At the r2SCAN+SOC level, K2Ag2ThS4 (space group C2/m) shows a VB spin splitting of 0.00 meV, a k-linear spin-splitting coefficient of the valence band of 0.00 eV Å, a SOC-induced conduction-band spin splitting of 0.00 meV and a CB spin-splitting coefficient α of 0.00 eV Å.
At the r2SCAN+SOC level, C12H30IKN6O6 (space group R-3) shows a VB spin splitting of 0.00 meV, a k-linear spin-splitting coefficient of the valence band of 0.00 eV Å, a SOC-induced conduction-band spin splitting of 0.00 meV and a CB spin-splitting coefficient α of 0.00 eV Å.
According to r2SCAN+SOC, Li2Ba2CeSe5 (space group C2/m) has a VB spin splitting of 0.00 meV, a k-linear spin-splitting coefficient of the valence band of 0.00 eV Å, a SOC-induced conduction-band spin splitting of 0.00 meV and a CB spin-splitting coefficient α of 0.00 eV Å.
At the r2SCAN+SOC level, C15H13ClN4O (space group P-1) shows a VB spin splitting of 0.00 meV, a k-linear spin-splitting coefficient of the valence band of 0.00 eV Å, a SOC-induced conduction-band spin splitting of 0.00 meV and a CB spin-splitting coefficient α of 0.00 eV Å.
At the r2SCAN+SOC level, NaYSnCl6 (space group P-31c) shows a VB spin splitting of 0.00 meV, a k-linear spin-splitting coefficient of the valence band of 0.00 eV Å, a SOC-induced conduction-band spin splitting of 0.00 meV and a CB spin-splitting coefficient α of 0.00 eV Å.
At the r2SCAN+SOC level, SiBr2Cl2 (space group C2/c) shows a VB spin splitting of 0.00 meV, a k-linear spin-splitting coefficient of the valence band of 0.00 eV Å, a SOC-induced conduction-band spin splitting of 0.00 meV and a CB spin-splitting coefficient α of 0.00 eV Å.
At the r2SCAN+SOC level, K2Pt(PO4)2 (space group P-3) shows a VB spin splitting of 0.00 meV, a k-linear spin-splitting coefficient of the valence band of 0.00 eV Å, a SOC-induced conduction-band spin splitting of 0.00 meV and a CB spin-splitting coefficient α of 0.00 eV Å.
According to r2SCAN+SOC, Rb2AuI (space group R-3m) has a VB spin splitting of 0.00 meV, a k-linear spin-splitting coefficient of the valence band of 0.00 eV Å, a SOC-induced conduction-band spin splitting of 0.00 meV and a CB spin-splitting coefficient α of 0.00 eV Å.